Q: What does PBEsol on r2SCAN geometries give for interstitial Os in WN in Pm-3m (remark: not checked against measurements; a lower, disordered structure isn't counted; a lower resting form isn't counted; it pushes an atom of W off its site)?
A: The E_sol(Os) vs. bulk Os is 2.07 eV.

Task: estimate the DFT (r2SCAN) result for ZnO (P63mc) at a doping level of 1.2×10²¹ cm⁻³ (2.78% substitution of Zn by Mn) (without spin-orbit coupling, periodic arrangement of neutral dopant atoms, undoped bulk r2SCAN cell dimensions) (remark: not checked against measurements).
Answer: theoretical centroid of the second-lowest majority-spin impurity band in the band gap, measured from the valence band maximum 0.87 eV, theoretical bottom of the second-lowest in-gap impurity band in the majority-spin channel, referenced to the valence band maximum 0.78 eV, theoretical maximum energy of the second-lowest majority-spin in-gap impurity band above the VBM 0.96 eV, filling of the second-lowest majority-spin impurity band in the gap 100 %, localisation on Mn of the next-to-lowest majority-spin impurity band in the gap 66 % and weight of the second-lowest majority-spin in-gap impurity band on the atoms neighboring Mn 22 %

Q: What does r2SCAN+rVV10 give for GeH4 on 4H-SiC(0001) terminated by one H atom per surface Si atom (1.02 intact molecules per nm²)?
A: The net charge of the adsorbed species by Bader partitioning is 0.00 e and the shift in the local vacuum level above the surface upon adsorption is -0.01 eV.

Q: What does HSE06 + transition-state theory with r2SCAN prefactors give for hydrogen interstitial (H_i) in amorphous In-Si oxide with In:Si = 14:1 (S2 (152-atom structural model)) (remark: a learned potential made the glass; the activation energy is too high, to judge by measurements on In-Ga-Zn oxides)?
A: The activation energy of diffusion for the defect in the +1 charge state, 100–400 °C is 1.09 eV and the log10 of the diffusion prefactor in cm²/s (charge +1, 100 to 400 °C) is -2.0.

Task: estimate the r2SCAN-D4/SMD//B3LYP-D4 result for the aqueous cleavage of the Si-O bond of Si(CH3)(OH)2-OSiH3 (a cluster model of a low-k organosilicate) by acid hydrolysis with H3O⁺ (no further explicit waters, etchant at 1 mol/L, associative path) (remark: this method missed its lab check; with so few waters the separated reactants lie too high, so the etchant seems too reactive).
Answer: G_rel of the reactant complex (RC) at 25 °C, with the infinitely separated reactants set to zero -13.1 kJ mol⁻¹, Gibbs free energy change at 25 °C from the separated reactants to transition state 1 (Si-O bond-forming step) 67.4 kJ mol⁻¹, ΔG(separated reactants → intermediate adduct) at 25 °C 54.9 kJ mol⁻¹, free energy of the second transition state (Si–O bond breaking) relative to the isolated reactants at 25 °C 58.0 kJ mol⁻¹ and G(product complex) − G(separated reactants) at 25 °C 18.9 kJ mol⁻¹

Task: estimate the PBEsol ΔSCF on r2SCAN+rVV10 geometries result for a C atom (bonded to 3 H and Al) of intact adsorbed AlMe2Cl on distorted cubic TaN(100) without adsorbates (θ = 0.65 nm⁻²) (remark: its lab check passed, but had no case like this; the thin slab distorts; the surface is metastable, as it has a lower form; the slab is probably too thin, so it may be 0.4 eV off; the hole is probably overscreened in this small cell).
Answer: C 1s core-level binding energy relative to EF (calibrated against one experimental peak) 284.54 eV

Q: What does ωB97M-V//r2SCAN+rVV10 give for CF2 adsorbed at the bare (001) facet of anatase-phase TiO2 (0.78 intact molecules per nm²) (remark: not checked against measurements; the real surface's reconstruction is left out; the surface is metastable, as it has a lower form; at best metastable, as a reacted form is lower in r2SCAN+rVV10; a bond of the surface opens)?
A: The E_ads (negative for stable adsorption) is -2.66 eV.

Q: What does DFT (r2SCAN) give for an O atom (bonded to 1 In and 2 Ga; 2.43 Å from the defect) at interstitial H (charge -1; as a hydroxyl; nearest metals Ga at 2.4 Å, In at 2.7 Å, In at 2.8 Å, Ga at 3.0 Å and Ga at 3.1 Å) in amorphous InGaO_x (In/Ga = 1/1) (remark: such values missed their lab check; a learned potential made the glass; it may ionize in a larger cell; metals trap two of the electrons, and in HSE06 such forms are almost never as stable as charge +1)?
A: The ¹⁷O quadrupolar coupling constant C_Q is 4.14 MHz and the asymmetry parameter η of the electric field gradient tensor is 0.27.

Task: estimate the LAK with a full core hole on r2SCAN geometries result for an O atom (neighbours Ga at 1.83 Å (which has 4 O), Ga at 1.85 Å (4 O), Zn at 2.36 Å (5 O)) in amorphous multicomponent oxide with In, Ga and Zn cations in a mole ratio of 1:3:6 (melt-quench model no. 5, without defects, 1 eV smearing, energy calibration from the experimental ZnO peak position) (remark: such values missed their lab check; a learned potential made the glass).
Answer: leading-edge position of the O K-edge XAS at σ_abs = 0.25 Mb 531.86 eV, center of gravity of the O K-edge absorption from 528 to 548 eV 538.18 eV, energy of the 1st of 3 peaks in the oxygen K-edge X-ray absorption spectrum 534.4 eV, energy of the 2nd of 3 peaks in the O K-edge XANES 541.5 eV and energy of the 3rd of 3 absorption maxima at the oxygen K edge 544.7 eV

Task: estimate the r2SCAN+rVV10 on rev-vdW-DF2 geometries result for an ordered monolayer of the phosphonic acid C6H6F9O3P (R-PO(OH)2 → RPO3H* + ½ H2, R = 1H,1H,2H,2H-perfluorohexyl) on pristine RuAl(110) (surface density 2.28 molecules per nm², 2 in each cell) (remark: this kind of calculation missed its lab check; r2SCAN+rVV10's magnetism here may be an artefact; such changes were mostly too negative).
Answer: work function shift ΔΦ on coating -0.21 eV

Q: What does r2SCAN with half a core hole give for an O atom (neighbours Zn at 1.97 Å (which has 4 O), Zn at 2.08 Å (4 O), In at 2.12 Å (5 O), In at 2.23 Å (6 O)) in amorphous In-Zn oxide (In:Zn = 2:1) (defect-free, quenched sample 6, 1 eV broadening, energy scale calibrated to ZnO's measured peak) (remark: such values missed their lab check; a learned potential made the glass)?
A: The leading-edge position of the O K-edge XAS at σ_abs = 0.25 Mb is 531.49 eV, the center of gravity of the O K-edge absorption from 528 to 548 eV is 538.57 eV, the energy of the 1st of 3 peaks in the oxygen K-edge X-ray absorption spectrum is 534.2 eV, the energy of the 2nd of 3 peaks in the O K-edge XANES is 536.4 eV and the energy of the 3rd of 3 absorption maxima at the oxygen K edge is 545.9 eV.

Q: What does HSE06 on r2SCAN geometries give for Cd on Ga's site at the As core of the 90° Shockley partial in cubic GaAs (gallium arsenide) in F-43m, cubic (Burgers vector 1/6⟨112⟩, line along ⟨110⟩, glide plane (111), core structure: glide set, with the double-period reconstruction, one defect per 16.0 Å of line) (remark: the same calculation in r2SCAN missed its lab check in Si; includes the potential of a charged line, which depends on the cell)?
A: The segregation energy to the dislocation with EF at VBM + 0.25 eV, sign chosen so that positive means attraction is 0.74 eV and the segregation energy to the dislocation with EF at VBM + 1.11 eV, sign chosen so that positive means attraction is 0.74 eV.

Q: What does rev-vdW-DF2//r2SCAN+rVV10 give for the reaction O-Si(SiCl3)Cl2* + H2 → O-SiH(SiCl3)Cl* + HCl (co-reactant's ligand exchange; following O-H* + Si2Cl6 → O-Si(SiCl3)Cl2* + HCl; the grafted Si is bonded to one O of the surface; SiCl3 = trichlorosilyl) on α-cristobalite SiO2(101) with 4.9 single silanols per nm² (1.63 nm² cell) (remark: not checked against measurements)?
A: The E(pre-reaction complex) − E(surface) − E(gas-phase reactant) is -0.08 eV, the energy of the separated products relative to the separated reactants is 0.96 eV, the energy of reaction with all products still adsorbed, relative to the isolated reactants is 0.73 eV and the energy change on desorption of the product molecule (adsorbed → gas) is 0.23 eV.

Q: What does HSE06 on r2SCAN geometries give for an O atom (bonded to 4 In; 3.80 Å from the defect) at interstitial H (charge +1; as a hydroxyl; nearest metals Zn at 2.4 Å, In at 2.7 Å, In at 2.8 Å, In at 3.0 Å and In at 3.5 Å) in amorphous InZnO_x (In/Zn = 5/1) (remark: such values missed their lab check; a learned potential made the glass)?
A: The ¹⁷O quadrupolar coupling constant C_Q is 2.95 MHz.

Q: What does r2SCAN+rVV10//rev-vdW-DF2 give for the elementary step *SiBr2I2 → *SiBr2I + *I on tetragonal-phase MoSi2(110) with mixed Mo/Si termination (remark: the same calculation in rev-vdW-DF2 missed its lab check; the barrier may be too low, as DFT didn't follow the whole path)?
A: The reaction barrier measured from the adsorbed reactant is 0.29 eV and the apparent activation barrier, referenced to the gas-phase reactant is -2.55 eV.

Q: What does rev-vdW-DF2 give for CH3CHNCH3* → CH3CNCH3* + H* on the Al-terminated Ni2Al3(10-11) surface (remark: not checked against measurements)?
A: The reaction energy with each species adsorbed separately is 0.03 eV.

Task: estimate the DFT (r2SCAN) result for N on O's site near the interface of amorphous SiO2 on amorphous InGaZnO4 (2.5 Å into the amorphous InGaZnO4 from interface 1, at a site bonded to 1 Ga + 1 In + 1 Zn) (remark: one site in one model; a nearby site is lower; a lower state of another sort isn't counted; includes a wider rearrangement of the stack; not converged with the cell's size; an unsure charge correction; the same calculation in HSE06 missed its lab check).
Answer: effective correlation energy U_eff at charge state +3 -0.56 eV

Task: estimate the DFT-LDA result for Ruddlesden-Popper Sr5Ti4O13 with 1 Al for Ti and 1 Nb for Ti in 2 formula units (lowest arrangement found, stress-free, space group C2, the ideal Ruddlesden-Popper cell's axes a ≤ b) (remark: the same calculation in PBEsol on the r2SCAN+rVV10 structure missed its lab check).
Answer: ε∞ along a 5.51, relative permittivity at optical frequencies for E ∥ b 5.51 and optical permittivity ε∞ along c 5.29

Task: estimate the RPBE+D4 result for Sn at the coincidence interface of Ru(0001) with two sheets of graphene (0.82 nm² per solute atom, 13:16 coincidence of surface unit cells, 13.9° in-plane rotation, strain in graphene of -1% and -1%) (remark: the same calculation in r2SCAN missed its lab check; an idealized interface, with no sites tried inside the graphene; its dispersion energy is unsure; its electronic state is unsure).
Answer: solute-induced change in the work of separation per solute atom in the Rice-Wang model, solute on the Ru side after fracture (negative = embrittling) -0.55 eV

Task: estimate the DFT (r2SCAN) result for Mo_Sn-doped Zn2SnO4 (P4122) at 12.5% site fraction, 1.5×10²¹ Mo/cm³ (without spin-orbit coupling, periodic arrangement of neutral dopant atoms, undoped bulk r2SCAN cell dimensions) (remark: not checked against measurements).
Answer: impurity scattering potential for electrons (rms matrix element times cell volume) at q = 0.81 Å⁻¹ and 1.69 eV from the conduction band edge 39 eV Å³

Task: estimate the DFT (r2SCAN) result for an ordered alloy with Ge on 1 of 8 In sites in InP (indium phosphide) in F-43m, cubic (neutral In7GeP8 supercell, space group F-43m, uniaxial tension along [111], all other stress components relaxed).
Answer: transverse strain perpendicular to the loading direction and to [1-10] at 1% tensile strain -0.3 %, transverse strain perpendicular to the loading direction and to [1-10] at 2.5% tensile strain -0.7 %, transverse strain perpendicular to the loading direction and to [1-10] at 5% tensile strain -1.3 %, transverse strain perpendicular to the loading direction and to [1-10] at 7.5% tensile strain -1.8 %, transverse strain perpendicular to the loading direction and to [1-10] at 10% tensile strain -2.2 % and transverse strain perpendicular to the loading direction and to [1-10] at 12.5% tensile strain -2.6 %

Task: estimate the HISS result for a bismuth–tellurium defect pair (Bi(Si)–Te(Si)) in Si (silicon) (net spin moment: 0 μB for charge +1, 1 μB for charge 0) (remark: it has rearranged away from the named sites; depends on the cell's size; this method missed its lab check).
Answer: E(0/+1) - E_VBM 1.34 eV and E_CBM - E(0/+1) 0.07 eV

Task: estimate the DD-RSH-CAM result for a substitutional rhodium impurity at the scandium site (Rh(Sc)) in C-type scandium oxide (lattice site of multiplicity 8 and Wyckoff letter a, bonded to 6 O, bond lengths averaging 2.12 Å).
Answer: ZPL (h⁺ capture at q = -1) 4.71 eV, structural relaxation energy after a defect of charge -1 captures a hole 1.73 eV, average phonon energy for hole capture in charge state -1 57 meV, Huang–Rhys factor (lower bound) for hole capture in the -1 charge state 30.4, classical barrier ΔEb for non-radiative hole capture in the -1 charge state 1.28 eV and peak emission energy Eem for hole capture at charge -1 (if radiative) 2.98 eV

Task: estimate the DFT (r2SCAN) result for an O vacancy with added H and F near the interface of nitrided SiO2 on the polar faces of 4H-SiC (0.9 Å into the amorphous SiO2 from interface 1, the Si face, (0001), of 4H-SiC against nitrided SiO2) (remark: one site in one model; a metastable level in HSE06; the same calculation in HSE06 missed its lab check).
Answer: E(+2/+1) − EV in terms of the 4H-SiC valence band edge 1.11 eV